Compound	System	Theory	Remark	Spin population summed over all Au atoms [electrons]	Spin population summed over all C atoms [electrons]	Spin population summed over all Si atoms [electrons]
diamond cubic Si	(Au_Si–C_i) defect complex, charge -2, spin 1/2, about Cs symmetry	PBEsol on HSE06 geometries	another electronic state than HSE06's	0.11	0.04	0.86